{"formula": "FeCoNi3", "sg": "Imm2", "xc": "DFT-HSE06", "remark": "doubtful: it includes the strain energy of another functional's geometry", "formation enthalpy [eV per atom]": -0.13}
{"formula": "HgMg5O6", "sg": "C2/m, no. 12", "xc": "DFT-PBEsol", "reciprocal of the direction-averaged inverse hole effective mass [m_0]": 1.143}